When a Zn atom (neighbours O at 1.94, 1.94 and 2.03 Å; H at 1.62 Å; nearest metal Ga at 2.84 Å; 1.62 Å from the defect) at an O vacancy holding one H (charge -1; as H on metal; the missing O was bonded to 3 In; nearest metals In at 1.7 Å, In at 1.7 Å, In at 2.2 Å, Zn at 3.1 Å and Zn at 3.3 Å) in a-InGaZnO₄ at a low density of 4.75 g/cm³ is calculated with LAK on r²SCAN geometries (remark: such values missed their lab check; a learned potential made the glass; it may ionize in a larger cell; metals trap two of the electrons, and in HSE06 such forms are almost never as stable as charge +1), the quadrupole coupling C_Q of ⁶⁷Zn is 18.7 MHz and the field-gradient asymmetry η is 0.39.